Simulation summary

With DFT-r2SCAN, we obtain for Al31 C6 (R-3, #148) (spin-restricted) a crystallographic density Dx of 2.84 g/cm³, an E_coh per atom of 4.28 eV atom⁻¹ and a total DOS at the Fermi energy of 0.245 per eV per atom.